crystal	system	method	remark	result
amorphous In-Ga-Zn oxide (In:Ga:Zn = 2:1:3)	In atom (bonded to 5 O; 3.85 Å from the defect) at an O vacancy holding one H (charge -1; as H on metal; the missing O was bonded to 1 In and 3 Zn; nearest metals In at 1.6 Å, Zn at 2.0 Å, Zn at 2.0 Å, Zn at 2.2 Å and Zn at 3.1 Å)	r2SCAN meta-GGA	such values missed their lab check, which had only other elements; a learned potential made the glass; it may ionize in a larger cell; metals trap two of the electrons, and in HSE06 such forms are almost never as stable as charge +1	quadrupole coupling C_Q of ¹¹⁵In 128 MHz; field-gradient asymmetry η 0.56
glassy InGaZnO4	In atom (bonded to 6 O; 3.92 Å from the defect) at an O vacancy (charge +2; the missing O was bonded to 2 Ga and 1 Zn; nearest metals Zn at 2.1 Å, Ga at 2.4 Å, Zn at 2.9 Å, Ga at 2.9 Å and In at 3.1 Å)	r2SCAN meta-GGA	such values missed their lab check, which had only other elements; a learned potential made the glass	quadrupole coupling C_Q of ¹¹⁵In 171 MHz; field-gradient asymmetry η 0.79
amorphous In-Ga-Zn oxide (In:Ga:Zn = 3:2:1)	In atom (bonded to 5 O; 3.30 Å from the defect) at interstitial H (charge -1; as H on metal; nearest metals Zn at 1.7 Å, In at 1.8 Å, In at 2.6 Å, In at 3.3 Å and Ga at 3.7 Å)	HSE06 on r2SCAN geometries	such values missed their lab check, which had only other elements; a learned potential made the glass; usually not the lowest form at this charge	quadrupole coupling C_Q of ¹¹⁵In -203 MHz
amorphous multicomponent oxide with In, Ga and Zn cations in a mole ratio of 3:1:1	In atom (bonded to 4 O; to 5 O without the defect; 3.49 Å from the defect) at an O vacancy holding two H (charge +2; as one H on metal and a hydroxyl; the missing O was bonded to 2 In and 1 Ga; nearest metals Ga at 1.7 Å, In at 2.3 Å, In at 2.9 Å, In at 3.3 Å and Zn at 3.4 Å)	LAK on r2SCAN geometries	such values missed their lab check, which had only other elements; a learned potential made the glass; includes a lasting rearrangement of the glass	quadrupole coupling C_Q of ¹¹⁵In -268 MHz
amorphous In-Ga-Zn oxide (In:Ga:Zn = 1:4:1)	In atom (bonded to 6 O at 2.16 to 2.47 Å), defect-free, quenched sample 4	LAK on r2SCAN geometries	such values missed their lab check, which had only other elements; a learned potential made the glass	quadrupole coupling C_Q of ¹¹⁵In 249 MHz
amorphous In-Zn oxide (In:Zn = 2:1)	In atom (bonded to 5 O at 2.05 to 2.27 Å), defect-free, quenched sample 8	LAK on r2SCAN geometries	such values missed their lab check, which had only other elements; a learned potential made the glass	quadrupole coupling C_Q of ¹¹⁵In 180 MHz
amorphous In-Ga-Zn oxide (In:Ga:Zn = 5:1:6)	In atom (with a share of the trapped electrons; neighbours O at 2.08, 2.17, 2.23 and 2.39 Å; nearest metal In at 2.96 Å; 3.98 Å from the defect) at an O vacancy holding one H (charge -1; as H on metal; the missing O was bonded to 4 Zn; nearest metals Zn at 1.8 Å, Zn at 1.9 Å, Zn at 2.1 Å, Zn at 2.1 Å and Ga at 3.5 Å)	LAK on r2SCAN geometries	such values missed their lab check, which had only other elements; a learned potential made the glass; it may ionize in a larger cell; metals trap two of the electrons, and in HSE06 such forms are almost never as stable as charge +1	quadrupole coupling C_Q of ¹¹⁵In -289 MHz; field-gradient asymmetry η 0.29
amorphous multicomponent oxide with In, Ga and Zn cations in a mole ratio of 10:1:1	In atom (bonded to 6 O at 2.11 to 2.26 Å), defect-free, quenched sample 7	LAK on r2SCAN geometries	such values missed their lab check, which had only other elements; a learned potential made the glass	quadrupole coupling C_Q of ¹¹⁵In -95 MHz
amorphous multicomponent oxide with In, Ga and Zn cations in a mole ratio of 1:1:2	In atom (bonded to 5 O; to 6 O without the defect; 3.17 Å from the defect) at interstitial H (charge -1; as H on metal; nearest metals Ga at 1.7 Å, Zn at 2.2 Å, In at 2.2 Å, Zn at 2.8 Å and In at 3.1 Å)	HSE06 on r2SCAN geometries	such values missed their lab check, which had only other elements; a learned potential made the glass; usually not the lowest form at this charge	quadrupole coupling C_Q of ¹¹⁵In -329 MHz
glassy In2O3	In atom (bonded to 6 O at 2.09 to 2.34 Å), defect-free, quenched sample 6	LAK on r2SCAN geometries	such values missed their lab check, which had only other elements; a learned potential made the glass	quadrupole coupling C_Q of ¹¹⁵In 160 MHz
a-InGaO (In:Ga = 2:1)	In atom (bonded to 6 O; 3.97 Å from the defect) at interstitial H (charge -1; as H on metal; nearest metals In at 1.8 Å, In at 1.9 Å, In at 2.9 Å, In at 3.0 Å and Ga at 3.7 Å)	HSE06 on r2SCAN geometries	such values missed their lab check, which had only other elements; a learned potential made the glass; usually not the lowest form at this charge	quadrupole coupling C_Q of ¹¹⁵In 259 MHz
a-InZnO (In:Zn = 5:1)	In atom (bonded to 5 O; to 4 O without the defect; 3.42 Å from the defect) at an O vacancy holding two H (charge 0; as two H on metals; the missing O was bonded to 3 In; nearest metals In at 1.8 Å, In at 2.3 Å, In at 2.4 Å, In at 3.1 Å and In at 3.3 Å)	HSE06 on r2SCAN geometries	such values missed their lab check, which had only other elements; a learned potential made the glass	quadrupole coupling C_Q of ¹¹⁵In -262 MHz
amorphous In-Ga-Zn oxide (In:Ga:Zn = 4:2:3)	In atom (bonded to 6 O; 3.84 Å from the defect) at an O vacancy (charge +2; the missing O was bonded to 1 In, 1 Ga and 1 Zn; nearest metals In at 2.3 Å, Zn at 2.7 Å, Zn at 2.7 Å, Ga at 3.2 Å and Ga at 3.4 Å)	LAK on r2SCAN geometries	such values missed their lab check, which had only other elements; a learned potential made the glass; includes a lasting rearrangement of the glass	quadrupole coupling C_Q of ¹¹⁵In -244 MHz
a-InGaO (In:Ga = 3:1)	In atom (bonded to 6 O; 3.77 Å from the defect) at an O vacancy holding one H (charge +1; as H on metal; the missing O was bonded to 3 In and 1 Ga; nearest metals In at 2.0 Å, In at 2.4 Å, Ga at 2.5 Å, In at 2.6 Å and In at 2.8 Å)	HSE06 on r2SCAN geometries	such values missed their lab check, which had only other elements; a learned potential made the glass; includes a lasting rearrangement of the glass; the sign means little, as η is near 1	quadrupole coupling C_Q of ¹¹⁵In -172 MHz
amorphous multicomponent oxide with In, Ga and Zn cations in a mole ratio of 2:3:1	In atom (bonded to 6 O; 2.76 Å from the defect) at interstitial H (charge +1; as a hydroxyl; nearest metals Ga at 2.4 Å, Ga at 2.5 Å, Ga at 2.6 Å, In at 2.8 Å and Zn at 2.8 Å)	HSE06 on r2SCAN geometries	such values missed their lab check, which had only other elements; a learned potential made the glass	quadrupole coupling C_Q of ¹¹⁵In -254 MHz
a-InGaO (In:Ga = 1:1)	In atom (bonded to 5 O at 2.01 to 2.45 Å), defect-free, quenched sample 7	LAK on r2SCAN geometries	such values missed their lab check, which had only other elements; a learned potential made the glass	quadrupole coupling C_Q of ¹¹⁵In -276 MHz